{"formula": "CeCl₅Pm", "sg": "P2₁/m, No. 11", "xc": "r2SCAN+U", "⟨q_Bader⟩(Ce) [e]": 1.84, "⟨q_Bader⟩(Pm) [e]": 1.90, "⟨q_Bader⟩(Cl) [e]": -0.75}
{"formula": "KLiHgS2", "sg": "I-4m2", "xc": "r2SCAN meta-GGA", "⟨q_Bader⟩(K) [e]": 0.85, "⟨q_Bader⟩(Li) [e]": 0.89, "⟨q_Bader⟩(Hg) [e]": 0.36, "⟨q_Bader⟩(S) [e]": -1.05}
{"formula": "C₁₈H₆Ca₃O₁₂", "sg": "R-3, No. 148", "xc": "r2SCAN+rVV10", "⟨q_Bader⟩(Ca) [e]": 1.67, "⟨q_Bader⟩(H) [e]": 0.10, "⟨q_Bader⟩(C) [e]": 0.57, "⟨q_Bader⟩(O) [e]": -1.32}
{"formula": "Al₈Cu₄Pr", "sg": "I4/mmm, No. 139", "xc": "r2SCAN meta-GGA", "⟨q_Bader⟩(Pr) [e]": 1.19, "⟨q_Bader⟩(Cu) [e]": -1.36, "⟨q_Bader⟩(Al) [e]": 0.53}